Calculated properties

wurtzite AlN [P63mc], Zn on Al's site next to a vacancy of N, charge +1, spin 1/2, about Cs symmetry, nucleus: N with 4 Al at 1.84 to 1.92 Å, 1.84 Å from the atom with the most spin, mean of 2 alike / HSE06 / ¹⁴N principal hyperfine coupling constant (smallest in magnitude): 3.80 MHz / intermediate-magnitude principal value of the ¹⁴N hyperfine tensor: 3.83 MHz / largest-magnitude principal value of the ¹⁴N hyperfine tensor: 7.63 MHz / core-polarization contribution to the ¹⁴N isotropic hyperfine coupling constant: -1.08 MHz